Calculations on the (100) surface of beta-PtI2 [P21/c, monoclinic] (terminated by I over Pt, I and I) with r2SCAN+rVV10 yield a surface energy per unit area of 0.31 J/m².
With DFT (r2SCAN), we obtain for the (010) surface of In4Pd2Y5 [Pbam, orthorhombic] (terminated by half a layer of Y over In and Y) a surface energy per unit area of 1.21 J/m².